Computed values

LDA (VWN) predicts that Sc2CH2 (P-3m1) has a computed electronic band gap of 0.00 eV.
DFT (LDA) predicts that ordered Cd0.2Mg0.6Zn0.2S0.2Te0.8 (#8) has a computed electronic band gap of 1.21 eV.